Simulation summary

HSE06 hybrid DFT gives Cs7SbH2Br2 in Imm2 a theoretical band gap of 1.34 eV.
HSE06 hybrid DFT predicts that Cs4PbO3 in P2_1 has a theoretical band gap of 2.87 eV.
HSE06 hybrid DFT predicts that Ba3Cu2Sb4 in C2/m has a theoretical band gap of 0.00 eV.
HSE06 hybrid DFT predicts that Cs2RbCrCl6 in Fm-3m has a theoretical band gap of 4.41 eV.
HSE06 hybrid DFT predicts that Pb2Mn(BO3)2 in C2/m has a theoretical band gap of 3.02 eV.
HSE06 hybrid DFT predicts that Rb5AsSe4Cl2 in Amm2 has a theoretical band gap of 2.35 eV.
r2SCAN meta-GGA gives Y3SeS2 in Immm a theoretical band gap of 0.00 eV.
HSE06 hybrid DFT gives ordered PdSn0.5Ge0.5 in Pmc2_1 a theoretical band gap of 0.00 eV.
HSE06 hybrid DFT gives Ba2AuInO4 in P4/mmm a theoretical band gap of 2.77 eV.
HSE06 hybrid DFT gives Rb2TlCu2Cl6 in P-1 a theoretical band gap of 0.00 eV.
HSE06 hybrid DFT gives 15R-silicon carbide a theoretical band gap of 2.85 eV. When it is measured, the band gap is 2.99 eV (15R, indirect).
HSE06 hybrid DFT predicts that TlCrWO6 in P312 has a theoretical band gap of 2.12 eV.